Calculated properties

[PBEsol+DMFT] K2MoCl4Br2 (I4/mmm): calculated band gap = 0.00 eV
[PBEsol+DMFT] IrRh3 (Cmmm): calculated band gap = 0.00 eV
[PBEsol] TiSnO4 (Cmmm), in the unit cell of HfSnO4: calculated band gap = 1.31 eV
[LDA] Mo2RhC (P63/mmc): calculated band gap = 0.00 eV
[MS2] TiPdGe (P-62m): calculated band gap = 0.00 eV
[GW (G0W0@HSE06)] Li2NaTaS4 (P-42m), +4.5% biaxial strain parallel to (001), zero out-of-plane strain: calculated band gap = 6.06 eV
[HSE06] Al5N2As3 (R3m): calculated band gap = 0.00 eV
[LDA] MgYAuCu (F-43m): calculated band gap = 0.00 eV
[PBEsol+SOC] K2AlGaSe4 (I-4): calculated band gap = 2.15 eV
[r2SCAN] Hf3ZrGa2C2 (P3m1): calculated band gap = 0.00 eV
[HSEsol] LaZrCo2Pb2 (P-3m1): calculated band gap = 0.00 eV
[N12] TiZrMo2Si2 (I4mm), on the lattice of TiZrTa2Si2: calculated band gap = 0.00 eV
[r2SCAN] Ru4Cu3NiP4 (P-43m), in the unit cell of Ru4NiPd3P4: calculated band gap = 0.00 eV
[DD-RSH-CAM] RbBa2TaO5 (Immm): calculated band gap = 6.19 eV
[HSE06] SnSiC (P-3m1), +1.5% [1-100] uniaxial strain (remark: doubtful): calculated band gap = 0.20 eV
[TM] MgZr (P-3m1): calculated band gap = 0.00 eV
[HSE06] K3AlP2 (Ibam), +1.6% equibiaxial strain in (001): calculated band gap = 1.47 eV
[LDA] AlGa3Se4F4 (P3m1): calculated band gap = 2.57 eV
[optB86b-vdW+U] Zn7Se4S2Te (Cm), shear strain of +5.4% between the [001] and [010] directions: calculated band gap = 1.03 eV
[HSEsol] CuV2O6 (copper metavanadate) (P-1), -1% [001] uniaxial strain: calculated band gap = 3.35 eV
[HSE06] AlCu3 (Cmmm), on the lattice of NiCu3: calculated band gap = 0.00 eV
[r2SCAN] BaW2Se6 (C2/m): calculated band gap = 0.66 eV
[HSE06] Er2AsO2 (I4/mmm): calculated band gap = 0.00 eV
[HSE06] SrCuAgPbSSe3 (P1): calculated band gap = 0.63 eV
[PBEsol] HgCd3Se2Te2 (Cmm2) (remark: doubtful: the gap is so narrow that the bands may be crossed or inverted): calculated band gap = 0.04 eV
[r2SCAN] Na3LuBr6 (R3): calculated band gap = 5.26 eV
[MGGAC] Mg2Sc2Au4B (I4/mmm): calculated band gap = 0.00 eV
[HSEsol] NaCl-type barium oxide, at 4 GPa: calculated band gap = 3.05 eV [lab value: BaO (Fm-3m) at ambient pressure: band gap 4.2 eV (single crystal)]
[r2SCAN] Cu2In3 (P-3m1), in the unit cell of Pd2In3: calculated band gap = 0.00 eV
[HISS] Cd2BiSbO6 (R-3): calculated band gap = 3.89 eV
[DD-r2SCANH+SOC] CsRbHfBr6 (I-4): calculated band gap = 5.62 eV
[PBEsol] RbAlSi (P63/mmc): calculated band gap = 0.25 eV